Computed values

Crystal	Symmetry	Theory	Bulk modulus [GPa]
monoclinic PbMgI4 (lead magnesium iodide)	No. 10	r²SCAN+rVV10	16
monoclinic La3AsTe3	No. 11	r²SCAN+rVV10	38
monoclinic Cu2MgGeSe2S2	No. 5	r2SCAN meta-GGA	70
orthorhombic intermetallic Lu3Pd2Ga9	No. 71	DFT (PBEsol)	104
tetragonal BaNdMn2O5 (barium neodymium manganese oxide)	No. 123	r2SCAN meta-GGA	135
monoclinic LiGeTaO5	No. 14	r2SCAN meta-GGA	116
tetragonal AgIn3As2Te2	No. 115	r²SCAN+rVV10	51
hexagonal intermetallic CaCu2Al	No. 194	r2SCAN meta-GGA	61